Simulation summary

| Formula | Space group | Case | Method | Remark | Result |
|---|---|---|---|---|---|
| As2CaMn2 | P-3m1, no. 164 | (0001) biaxial strain, ε∥ = +3%, ε⊥ = 0 | r2SCAN+SOC | not the ground state | DOS within ~0.2 eV of EF 0.209 states/eV per atom; maximum local spin moment 4.411 Bohr magnetons; largest single-atom μ_orb (magnitude) 0.005 Bohr magnetons |
| AgBS2 | C2/m, no. 12 | lattice parameters set to AgBSe2 values | HSE06 | - | DOS within ~0.2 eV of EF 0.306 states/eV per atom |
| MgTi | P-6m2, no. 187 | - | HSE12 | - | DOS within ~0.2 eV of EF 0.383 states/eV per atom |
| iron monosulfide (FeS) | P4/nmm, no. 129 | uniaxial [100] strain of +1% | r²SCAN | - | DOS within ~0.2 eV of EF 0.447 states/eV per atom; average Fermi velocity 3.563 10⁵ m/s |